Zn on Si's site next to a vacancy of Si in diamond cubic Si (space group Fd-3m) (charge -2, spin 1, about C3v symmetry, nucleus: Si with 3 Si at 2.37 Å, with the most spin, mean of 3 alike) was studied in DD-PBE0 on HSE06 geometries, where its Voronoi atomic spin population ρ equals 0.329 electrons.
Cl(C) in 4H-SiC (4H polytype, charge 0, spin 1/2, on the hexagonal site of C, about Cs symmetry, nucleus: C with 4 Si at 1.83 to 1.91 Å, 1.83 Å from the atom with the most spin, mean of 2 alike) was studied in r²SCAN on HSE06 geometries, where its Voronoi atomic spin population ρ equals 0.032 electrons.
A nearest-neighbor C(O)–C(O) pair in monoclinic HfO₂ (charge +1, spin 1/2, on the O site with 3 Hf at a mean 2.08 Å and the O site with 3 Hf at a mean 2.08 Å, about C1 symmetry, nucleus: Hf with 6 O at 2.05 to 2.21 Å and 1 C at 2.36 Å, 2.36 Å from the atom with the most spin) was studied in r²SCAN on HSE06 geometries, where its Voronoi atomic spin population ρ equals 0.043 electrons.
Within PBEsol on HSE06 geometries, a nearest-neighbor P(Si)–P(Si) pair in beta-Si₃N₄ (space group P6₃/m) (charge +1, spin 1/2, about C1 symmetry, nucleus: Si with 4 N at 1.72 to 1.75 Å, 5.99 Å from the atom with the most spin) (remark: this charge is never the stable one) is found to have a Voronoi atomic spin population ρ of 0.011 electrons.
Within HSE06, F(O) in rutile TiO₂ (space group P4₂/mnm) (charge 0, spin 1/2, about Cs symmetry, nucleus: Ti with 6 O at 1.91 to 2.03 Å, 3.54 Å from the atom with the most spin) is found to have a Voronoi atomic spin population ρ of 0.016 electrons, a net s-electron spin within the atom's projector augmented-wave sphere of 0.001 electrons, a p-orbital spin population in the atom's PAW sphere of 0.001 electrons and an integrated d spin density inside the atomic PAW sphere of 0.017 electrons.
Cu(Zn) in wurtzite ZnO (space group P6₃mc) (charge 0, spin 1/2, about Cs symmetry, nucleus: Cu with 4 O at 1.89 to 2.01 Å, part of the defect and with the most spin) was studied in DD-PBE0 on HSE06 geometries (remark: its structure isn't quite that of the measured centre), where its Voronoi atomic spin population ρ equals 0.799 electrons.
Interstitial Fe in alpha-quartz SiO2 (space group P3221) (charge +1, spin 3/2, about C2 symmetry, nucleus: Si with 4 O at 1.60 to 1.65 Å, 3.25 Å from the atom with the most spin, mean of 2 alike) was studied in r²SCAN on HSE06 geometries, where its Voronoi atomic spin population ρ equals 0.001 electrons.
Fe(Hf) in ordered Hf₀.₅Zr₀.₅O₂ (space group Pc) (polar orthorhombic phase, Hf and Zr in alternate (001) planes, charge +2, spin 2, about C1 symmetry, nucleus: Zr with 7 O at 2.01 to 2.35 Å, 3.28 Å from the atom with the most spin) was studied in HSE06 (remark: a lower, rearranged state exists; the ground state is unsure), where its Voronoi atomic spin population ρ equals 0.005 electrons, its net s-electron spin within the atom's projector augmented-wave sphere equals 0.002 electrons, its p-orbital spin population in the atom's PAW sphere equals 0.001 electrons and its integrated d spin density inside the atomic PAW sphere equals 0.002 electrons.
Ge(Hf) in zircon-type HfSiO₄ (charge -1, spin 1/2, about C2v symmetry, nucleus: Si with 4 O at 1.62 to 1.63 Å, 3.5 Å from the atom with the most spin, mean of 2 alike) was studied in r²SCAN on HSE06 geometries (remark: this charge is never the stable one), where its Voronoi atomic spin population ρ equals 0.006 electrons.
Zn(Ga) in InGaZnO₄ (space group P2/m) (Ga and Zn ordered in rows, charge +1, spin 1, about Cs symmetry, nucleus: Zn with 4 O at 1.94 to 1.99 Å, 2.47 Å from the atom with the most spin, mean of 2 alike) was studied in PBEsol on HSE06 geometries, where its Voronoi atomic spin population ρ equals 0.037 electrons.
Within PBEsol on HSE06 geometries, a nearest-neighbor V(O)–V(O) pair in cubic Y₂O₃ (charge +1, spin 1/2, about C2 symmetry, nucleus: Y with 5 O at 2.18 to 2.30 Å, 3.62 Å from the atom with the most spin, mean of 2 alike) is found to have a Voronoi atomic spin population ρ of 0.118 electrons.
Within DD-PBE0 on HSE06 geometries, V(P) in ZB InP (charge +2, spin 1/2, about C3v symmetry, nucleus: P with 4 In at 2.51 to 2.59 Å, 2.51 Å from the atom with the most spin, mean of 3 alike) (remark: this charge is never the stable one) is found to have a Voronoi atomic spin population ρ of 0.020 electrons.
Within DD-PBE0 on HSE06 geometries, a nearest-neighbor V(O)–C(N) pair in sinoite (Si₂N₂O) (charge +2, spin 1/2, about C1 symmetry, nucleus: Si with 1 O at 1.62 Å, 2 N at 1.72 Å and 1 C at 1.81 Å, 1.81 Å from the atom with the most spin) is found to have a Voronoi atomic spin population ρ of 0.014 electrons.
Within r²SCAN on HSE06 geometries, a nearest-neighbor Hᵢ–V(Sn) pair in cassiterite (SnO₂) (charge -2, spin 1/2, about C1 symmetry, nucleus: Sn with 6 O at 1.94 to 2.13 Å, 2.1 Å from the atom with the most spin) is found to have a Voronoi atomic spin population ρ of -0.006 electrons.
Within HSE06, Cᵢ in cubic GaAs (charge 0, spin 1, about Cs symmetry, nucleus: Ga with 1 C at 1.97 Å and 3 As at 2.43 to 2.54 Å, 1.97 Å from the atom with the most spin, the higher in isotropic coupling's size of 2 such) is found to have a Voronoi atomic spin population ρ of 0.022 electrons, a net s-electron spin within the atom's projector augmented-wave sphere of 0.009 electrons, a p-orbital spin population in the atom's PAW sphere of 0.004 electrons and an integrated d spin density inside the atomic PAW sphere of 0.028 electrons.
Within DD-PBE0 on HSE06 geometries, Cr on Ga's site in β-Ga2O3 (space group C2/m) (charge +1, spin 1, on the Ga site with 6 O at a mean 2.00 Å, about Cs symmetry, nucleus: Cr with 6 O at 1.85 to 2.02 Å, part of the defect and with the most spin) is found to have a Voronoi atomic spin population ρ of 2.013 electrons.